Simulation summary

[r2SCAN] MgPtO3 in R3c, No. 161, at 600 K: lattice thermal conductivity within one 100 nm grain (a) = 9.3 W/(m K), lattice thermal conductivity within one 100 nm grain (b) = 9.3 W/(m K), lattice thermal conductivity within one 100 nm grain (c) = 11 W/(m K)
[r²SCAN and HSE06] pyrochlore cadmium osmate: static permittivity = 23.1
[r2SCAN] L12 Mn3Ir (remark: without LO-TO splitting): top optical phonon = 275 cm-1
[r²SCAN + SOC] Ba3In2P4 in C2/c, No. 15, free carriers (electrons): Seebeck coefficient at 300 K (doping 1e+18 per cm³) = -574 μV/K, Seebeck coefficient at 300 K (doping 1e+19 per cm³) = -379 μV/K, Seebeck coefficient at 300 K (doping 1e+20 per cm³) = -205 μV/K, Seebeck coefficient at 300 K (doping 1e+21 per cm³) = -74 μV/K
[r2SCAN] NdNiC2 in Amm2, No. 38: resistivity rise at 300 K = 0.43 % per K, resistivity at 77 K = 6.9 μΩ cm, resistivity of 8nm wire along best of three axes at 300 K = 51 μΩ cm, current weighted mean free path at 300 K = 3.6 nm, Drude lifetime at 300 K = 7.6 fs, electronic thermal conductivity by Wiedemann Franz at 300 K = 11 W/(m K)
[r2SCAN] SrAg2SiSe3S in P1, No. 1 (remark: signs depend on the cell's orientation): second-harmonic coefficient (d31) = -0.98 pm/V, second-harmonic coefficient (d14) = -0.74 pm/V, second-harmonic coefficient (d12) = 0.73 pm/V, second-harmonic coefficient (d32) = 0.50 pm/V
[r2SCAN] BaAlF5 in P212121, at 300 K: frequency below which heat is carried in 100 nm grains (50%) = 53 cm-1, frequency below which heat is carried in 100 nm grains (90%) = 325 cm-1
[HSE06] La2NiO4 in P42/ncm: electronic permittivity = 4.59, refractive index = 2.14, birefringence = 0.073, reflectance below the gap = 0.132, electronic polarisability = 12.4 Å³ per formula unit
[HSE06 + SOC] CuInZrSe2S in Cmcm, No. 63, holes: highest power factor over relaxation time (300 K) = 7.2 ×10¹⁰ W/(m K² s), highest power factor over relaxation time (600 K) = 20 ×10¹⁰ W/(m K² s), highest power factor over relaxation time (900 K) = 31 ×10¹⁰ W/(m K² s)
[r2SCAN] La5B4N9 in Pbcm, No. 57: mean phonon frequency (La) = 129 cm-1, mean phonon frequency (B) = 822 cm-1, mean phonon frequency (N) = 516 cm-1
[r2SCAN] DyP5 in P21/m: electronic permittivity = 11.6, ionic permittivity = 1.96, refractive index = 3.40, birefringence = 0.187, reflectance below the gap = 0.297, electronic polarisability = 22.7 Å³ per formula unit
[r²SCAN+rVV10] Ca3PI3 in I4_132, No. 214 (remark: without LO-TO splitting): top optical phonon = 275 cm-1
[r2SCAN] sodium selenate (Na2SeO4) in Fddd, No. 70: rms displacement along one axis at 298 K (Na) = 0.133 Å, rms displacement along one axis at 298 K (Se) = 0.097 Å, rms displacement along one axis at 298 K (O) = 0.131 Å
[r2SCAN] Ca5V3O13 in P6_3/m, No. 176, at 300 K: lattice thermal conductivity within one 100 nm grain (a) = 1.2 W/(m K), lattice thermal conductivity within one 100 nm grain (b) = 1.2 W/(m K), lattice thermal conductivity within one 100 nm grain (c) = 1.5 W/(m K)
[r²SCAN+U] Ca2MnO3 in Immm, No. 71 (remark: without LO-TO splitting): top optical phonon = 446 cm-1
[r2SCAN] TiPtSi in Pnma, No. 62: mean linear thermal expansion (100 K) = 4.7 ppm/K, mean linear thermal expansion (200 K) = 7.4 ppm/K, mean linear thermal expansion (300 K) = 8.3 ppm/K, mean linear thermal expansion (400 K) = 8.8 ppm/K, mean linear thermal expansion (500 K) = 9.0 ppm/K, mean linear thermal expansion (700 K) = 9.2 ppm/K